formula & symmetry & functional & net spin moment [μB per atom] \\
\hline
Co$_2$Ni$_8$Rh & C2/m, no. 12 & DFT-r2SCAN & 1.0 \\
SrMg$_2$MnSe$_4$ & Cmcm, no. 63 & DFT-r2SCAN & 0.0 \\
La$_2$YAl & P4mm, no. 99 & DFT-r2SCAN & 0.0 \\
Ta$_5$CrRu$_4$ & P4/mmm, no. 123 & DFT-r2SCAN & 0.1 \\